amorphous InGaZnO4 cooled from the melt at 3 K/ps, In atom (neighbours O at 2.05, 2.15 and 2.33 Å; nearest metal Ga at 3.20 Å; 1.7 Å from the defect) with the most spin in its sphere at an O vacancy (charge +1; the missing O was bonded to 1 In, 1 Ga and 2 Zn; nearest metals In at 1.7 Å, Ga at 2.0 Å, Zn at 2.3 Å, Zn at 2.6 Å and Ga at 3.5 Å) | HSE06 on r2SCAN geometries (remark: not checked against measurements; a learned potential made the glass; this method's Ga and In couplings were 30 to 70% too small in two measured radicals; the isotropic part lacks core polarization; this form is never the stable one in HSE06) | ¹¹⁵In isotropic hyperfine coupling constant: 6527 MHz | weakest principal hyperfine coupling to the indium-115 nucleus: 6415 MHz | principal value of A(¹¹⁵In) with the second-largest magnitude: 6418 MHz | principal ¹¹⁵In hyperfine coupling constant of greatest magnitude: 6748 MHz